m-hafnium oxide, Mo<sub>Hf</sub> defect, N↑ − N↓ equivalent to 2 μB at q = 0 and 3 μB at q = -1 by HSE06 (remark: the host also self-traps holes; such barriers missed their lab check, and real ones can be far lower) -> Marcus activation energy for hole capture by the defect in charge state -1 1.23 eV